WOF4 on Si-terminated tetragonal WSi2(112) with 12.9 preadsorbed O atoms per nm², slab area 1.24 × 10⁻¹⁴ cm² per cell | rev-vdW-DF2 (remark: the surface itself rearranges; it may split as it lands; may include a further rebuilding of the surface) | shortest bond from adsorbate F to surface Si 1.81 Å | longest W-F bond length within the adsorbate 2.06 Å | W-O bond length within the adsorbate 1.69 Å
MoF6 adsorbed on Si-terminated Mo3Si(110) precovered with 8.9 Si per nm², 1.35 nm² cell | rev-vdW-DF2 | shortest bond from adsorbate F to surface Si 1.71 Å | longest Mo-F bond length within the adsorbate 2.33 Å